DFT results

Calculations on an interstitial Na atom in zinc blende BP (charge +1, no free-carrier scattering, 1e20 defects/cm³, 300 K, relaxation-time approximation) with r²SCAN + T-matrix and Boltzmann transport (remark: this method missed its lab check on dopants that give free carriers) yield a frequency below which phonons contribute 50% of κL of 3.9 THz and a mean free path below which phonons carry 50% of the heat of 840 nm.

Calculations on Tl on Si's site in diamond cubic Si (Fd-3m) (charge -1, no free-carrier scattering, 1e20 defects/cm³, 300 K, relaxation-time approximation) with PBEsol (partly with r²SCAN force constants) + T-matrix and Boltzmann transport (remark: the same calculation in r2SCAN missed its lab check on dopants that give free carriers) yield a frequency below which phonons contribute 50% of κL of 3.2 THz and a mean free path below which phonons carry 50% of the heat of 95 nm.

With r²SCAN + T-matrix and Boltzmann transport, we obtain for P on O's site in ZnInGaO4 (R3m) (ordered model, (3 Ga + 1 Zn)-coordinated O site, charge -1, no free-carrier scattering, 1e20 defects/cm³, 300 K, relaxation-time approximation) (remark: this method missed its lab check on dopants that give free carriers; the defect's scattering is probably a little low; the real, disordered material conducts heat much less well) a frequency below which phonons contribute 50% of κL of 1.3 THz and a mean free path below which phonons carry 50% of the heat of 290 nm.

With PBEsol (partly with r²SCAN force constants) + T-matrix and Boltzmann transport, we obtain for a Pd-on-C substitution in 3C-SiC (charge +2, no free-carrier scattering, 1e20 defects/cm³, 300 K, relaxation-time approximation) (remark: the same calculation in r2SCAN missed its lab check on dopants that give free carriers; the defect's scattering is probably a little low; may not be converged in the phonon mesh; from a small supercell, whose images affect the defect strongly) a frequency below which phonons contribute 50% of κL of 4.8 THz and a mean free path below which phonons carry 50% of the heat of 260 nm.